First-principles data

We ran optB88-vdW on Cd1 Li1 O4 P1 (#82) and found that its formation energy per atom is -2.10 eV atom⁻¹.

We ran r2SCAN+D3(BJ)-ATM on ZrTa (P4/nmm) and found that its (ρλ)_ab is 6.059 10⁻¹⁶ Ω m² and its ρ0 × λ (∥ c) is 11.98 10⁻¹⁶ Ω m².

We ran MACE-MPA-0 (machine-learned potential) on IrIn2 (C2/m) (+4.5% biaxial strain in the (001) plane, other dimensions held) and found that its min. optical phonon freq. at Γ (imag. as negative) is 67.60 cm-1.

We ran rVV10 on Ge1 S2 Se2 Si1 (#164) and found that its formation energy per atom is -0.29 eV atom⁻¹.